{"formula": "anti-Ruddlesden-Popper Ca4Sb2O", "sg": "I4/mmm", "xc": "r²SCAN+rVV10", "strain at the best match to Si(001) that keeps its symmetry [%]": 16.4, "smallest cell that fits Si(001) within 2% [Å²]": 148, "strain at the best simple match to Si(001) [%]": 16.4}
{"formula": "MnCo", "sg": "Pm-3m", "xc": "r²SCAN", "strain at the best match to Si(001) that keeps its symmetry [%]": 4.2, "smallest cell that fits Si(001) within 2% [Å²]": 74, "strain at the best simple match to Si(001) that keeps its symmetry [%]": 4.2, "strain at the best simple match to Si(001) [%]": 4.2}